DD-r²SCAN gives the H$_\text{i}$–N$_\text{O}$ center in monoclinic HfO$_2$ (P2$_1$/c) (on the O site with 4 Hf neighbours at a mean 2.20 Å, net spin 1 μB at charge -1 and 0 μB at charge -2, in a metastable form at charge -1) (remark: one charge is never the lowest (negative U); the pair isn't bound at some charges; the host also self-traps holes; such values missed their lab check) a spectral width of the emission at T = 0 K (h⁺ capture, initial q = -2) of 0.57 eV.
HISS gives Mg$_\text{Si}$ in 4H-SiC (on the quasi-cubic site of Si, net spin 2 μB at charge 0 and 1 μB at charge -1) (remark: such values missed their lab check) a FWHM at 0 K of the luminescence from electron capture by a centre of charge 0 of 0.43 eV and a spectral width of the emission at T = 0 K (h⁺ capture, initial q = -1) of 0.39 eV.